(001) YCu3P2 surface (space group #12), 12.7 Å film by DFT-PBEsol -> mean nearest-neighbour distance 2.399 angstrom, extent of the slab's atomic coordinates along the surface normal 11.18 angstrom, shortest interatomic distance 2.246 angstrom